First-principles data

- ZrTaC2 (space group R-3m): r2SCAN meta-GGA electronic density of states near the Fermi level (within about 0.4 eV) 0.267 states/eV per atom